First-principles data

compound, space group, theory, result
Ba2Au3Si (barium gold silicide), "Pmm2, No. 25", r2SCAN, elastic constant (C11) 60.7 GPa; elastic constant (C12) 33.5 GPa; elastic constant (C13) 38.9 GPa; elastic constant (C22) 114 GPa; elastic constant (C23) 43.6 GPa; elastic constant (C33) 96.0 GPa
YAuTe2 (yttrium gold telluride), "Cm, No. 8", r²SCAN+rVV10, elastic constant (C44) 7.1 GPa; elastic constant (C55) 13.9 GPa; elastic constant (C66) 17.0 GPa; elastic constant (C15) 11.1 GPa; elastic constant (C25) 2.8 GPa; elastic constant (C35) -7.9 GPa
SrMoF7 (strontium molybdenum fluoride), "P21, No. 4", r²SCAN+U, elastic constant (C44) 29.7 GPa; elastic constant (C55) 31.9 GPa; elastic constant (C66) 29.9 GPa; elastic constant (C15) 5.2 GPa; elastic constant (C25) -4.5 GPa; elastic constant (C35) 12.5 GPa
La2ZnIrO6 (lanthanum zinc iridium oxide), "R-3, No. 148", r2SCAN, elastic constant (C11) 264 GPa; elastic constant (C12) 159 GPa; elastic constant (C13) 122 GPa; elastic constant (C33) 222 GPa; elastic constant (C44) 59.8 GPa; elastic constant (C14) -3.0 GPa
Sr4BiNTe, "Cmcm, No. 63", r²SCAN+rVV10, elastic constant (C11) 83.6 GPa; elastic constant (C12) 19.8 GPa; elastic constant (C13) 22.0 GPa; elastic constant (C22) 84.5 GPa; elastic constant (C23) 20.9 GPa; elastic constant (C33) 82.5 GPa
Y2FeRuO7 (yttrium iron ruthenium oxide), "Imma, No. 74", r²SCAN+U, elastic constant (C11) 314 GPa; elastic constant (C12) 125 GPa; elastic constant (C13) 125 GPa; elastic constant (C22) 326 GPa; elastic constant (C23) 119 GPa; elastic constant (C33) 331 GPa
Ba2Cu2CrF12 (barium copper chromium fluoride), "P-1, No. 2", r²SCAN+U, elastic constant (C24) 1.2 GPa; elastic constant (C25) 0.5 GPa; elastic constant (C26) -3.6 GPa; elastic constant (C34) -3.0 GPa; elastic constant (C35) -2.5 GPa; elastic constant (C36) -3.4 GPa
Rb3Co(CN)6, "P21/c, No. 14", r2SCAN, elastic constant (C46) -0.4 GPa
Zr2TiTe4 (zirconium titanium telluride), "C2/m, No. 12", r²SCAN+rVV10, elastic constant (C46) 15.2 GPa
MgAs4, P21/c, r2SCAN, elastic constant (C11) 78.9 GPa; elastic constant (C12) 36.2 GPa; elastic constant (C13) 29.5 GPa; elastic constant (C22) 81.3 GPa; elastic constant (C23) 30.5 GPa; elastic constant (C33) 101 GPa
SrAl2Te2Se2, "Cccm, No. 66", r²SCAN+rVV10, elastic constant (C44) 4.4 GPa; elastic constant (C55) 13.2 GPa; elastic constant (C66) 24.5 GPa
TaAlGe (tantalum aluminum germanide), "Fdd2, No. 43", r2SCAN, elastic constant (C44) 71.3 GPa; elastic constant (C55) 96.0 GPa; elastic constant (C66) 74.2 GPa
Y-Pd-Al compound YPd9Al2, "P4/mmm, No. 123", r2SCAN, elastic constant (C11) 197 GPa; elastic constant (C12) 141 GPa; elastic constant (C13) 147 GPa; elastic constant (C33) 201 GPa; elastic constant (C44) 81.8 GPa; elastic constant (C66) 70.5 GPa
beta-YbPdSn, -, r2SCAN, elastic constant (C44) 34.9 GPa; elastic constant (C55) 19.6 GPa; elastic constant (C66) 27.8 GPa
La6Ga2Sn, Immm, r2SCAN, elastic constant (C44) 19.1 GPa; elastic constant (C55) 13.9 GPa; elastic constant (C66) 15.9 GPa
Hf-Mn-In compound Hf3Mn2In, "P4/mmm, No. 123", r2SCAN, elastic constant (C11) 272 GPa; elastic constant (C12) 68.3 GPa; elastic constant (C13) 101 GPa; elastic constant (C33) 195 GPa; elastic constant (C44) 68.6 GPa; elastic constant (C66) 72.0 GPa